Computed values

When interstitial H in a non-crystalline In-Ga-Zn mixed oxide (In:Ga:Zn = 4:2:3 by moles of metal) (O bonded to In ×1, Ga ×2 and Zn ×1, mean of such sites) is calculated with DFT-r2SCAN (remark: a learned potential made the glass; not checked against measurements), the ΔE vs the average O site for the +1 charge state is 0.21 eV.
When an N atom (in C4H12N2Si; bonded to 2 C and Si, and to Ru of the surface) of reacted SiH2(NMe2)2 (split into C4H12N2Si (on O and Ru) and 2 × H (on Ru)) on Ru(0001)-(2×2) with 0.25 ML of O in hcp sites (0.99 nm⁻² coverage) is calculated with RPBE ΔSCF on r2SCAN+rVV10 geometries (remark: its lab check passed, but had no case like this; other products may be lower), the N 1s core-electron binding energy (CEBE) from EF on a scale anchored to one measured line is 398.72 eV.
We ran ωB97M-V/SMD//B3LYP-D4 on the second transition state in the aqueous cleavage of the Si-C bond of SiF-CH2 at a corner of the cage Si4(CH2)6, whose other corners bear H (a cluster model of SiC) by HF (3 further explicit waters, etchant at 1 mol/L, associative path; at this point: Si-C breaks and 2 H transfers) and found that its Si-C WBO (bond to leaving group) is 0.28, its net atomic charge of the silicon centre from intrinsic atomic orbitals is 1.72 e and its IAO charge on the leaving C is -1.16 e.
When a Cu-on-Ba substitution in tetragonal barium titanate (using elemental reference phases for the atomic chemical potentials) is calculated with DFT-HSE06 (remark: the perfect host is probably unstable at 0 K; not checked against measurements), the formation energy with the Fermi level at midgap is 5.83 eV, the ground-state defect charge for EF − EV = Eg/2 is 0.00 e, the formation energy E_f of the defect with charge +1 for a Fermi level at the top of the valence band is 4.76 eV, the formation energy E_f of the defect with charge 0 for a Fermi level at the top of the valence band is 5.83 eV and the formation energy E_f of the defect with charge -1 for a Fermi level at the top of the valence band is 8.57 eV.
When a C atom (bonded to 3 H and Al; one of 2 alike) of intact adsorbed AlMe2(OiPr) on Ir(111), with a quarter layer of O in fcc hollows (2×2) (coverage 0.98 per nm²) is calculated with RPBE ΔSCF on r2SCAN+rVV10 geometries (remark: not checked against measurements; at best metastable, as a reacted form is lower), the C 1s binding energy plus adsorbate-free surface work function, minus the 1s binding energy of C bonded to 3 H and Al in gaseous dimethylaluminium isopropoxide is -1.62 eV.
When Ir_2 adsorbed on pristine β-Si3N4(0001) (lowest-lying isomer found, unreacted with the support) is calculated with HSE06+D3(BJ)//r2SCAN+rVV10 (remark: the same calculation in r2SCAN+rVV10 missed its lab check; the surface is metastable, as it has a lower form), the Eb/n relative to isolated adatoms (positive = attractive) is 0.30 eV, the energy required to detach a single atom from the cluster onto the bare surface as an isolated adatom is 0.60 eV and the mean adsorption energy per atom relative to free atoms (positive = exothermic) is 6.08 eV.
When gaseous Ni(PMe3)⁺ (doublet, cation of: (trimethylphosphine)nickel) is calculated with ωB97X-D3(BJ), the Ni-P internuclear distance is 2.235 Å.
We ran rev-vdW-DF2 on the reaction CH3CH2CH2CH3* → CH3CH2CH2CH2* + H* on Al-terminated RuAl(100) (remark: this method missed its lab check) and found that its ETS − EIS, with the adsorbed reactant as initial state is 1.45 eV and its apparent activation barrier, referenced to the gas-phase reactant is 1.08 eV.